When the recoil ejection of SiBr from the surface of H-terminated Si(100)-(2×1) (initially one H per dimer atom) with 5.1 H atoms per nm² replaced by Br (kick along the outward normal to the group SiBr as a whole, which has 3 Si-Si bonds to the surface and whose Si lies 2.08 Å below the highest atom, 1.18 nm² cell at 0 K) is calculated with r2SCAN meta-GGA, the average Si-Si bond length to the surface before the kick is 2.38 Å, the d_Si–Br (intragroup, before kick) is 2.23 Å and the Q_Bader(group) before recoil is -0.07 e.